formula & space group & system & method & remark & result & experiment \\
\hline
ordered Ta$_5$Mo$_{0.5}$W$_{0.5}$ & C2/m & -0.75% biaxial strain in the (001) plane & r²SCAN & without LO-TO splitting & top zone-centre optical mode 204 1/cm & - \\
ordered In$_{0.5}$Ga$_{0.5}$As & P3m1 & - & PET-MAD-S 1.6 (machine-learned potential) & - & average lattice thermal conductivity at 300 K 14.38 W m⁻¹ K⁻¹; 300 K lattice thermal conductivity (LTC) transverse to the c axis 15.67 W m⁻¹ K⁻¹; phonon thermal conductivity along the c-axis at 300 K 11.82 W m⁻¹ K⁻¹; average lattice thermal conductivity of the isotopically pure crystal at 300 K 14.49 W m⁻¹ K⁻¹ & In0.5Ga0.5As (alloy, F-43m): thermal conductivity 0.05 W/(cm K), or 5 W/(m K) (polycrystal, lattice part, minimum of the alloy series) \\